First-principles data

With TASK, we obtain for a single oxygen vacancy near the interface between (100)-oriented orthorhombic Hf₀.₅Zr₀.₅O₂ and the amorphous Al₂O₃ beneath it (4.2 Å into the amorphous Al2O3 from interface 1, at a site bonded to 3 Al) (remark: one site in one model; a metastable level in HSE06; not converged with the cell's size; a lower structure may be missing; the same calculation in HSE06 missed its lab check) a transition level above valence band of orthorhombic Hf0.5Zr0.5O2 (+2/+1) of 3.84 eV.